First-principles data

Within rev-vdW-DF2, the band of the Si-N stretch of NH2 bonded to Hf and Si (the lower in wavenumber of 2 such; one mode per cell) at the reacting site after the step N-H* + HfBr4 → N-HfBr3* + HBr on β-Si3N4(0001) surface terminated with 6.0 NH2 and 6.0 NH per nm² (1.5 nm² supercell) (remark: the product may have lower forms) is found to have a mean length of the stretching bonds of 1.803 Å.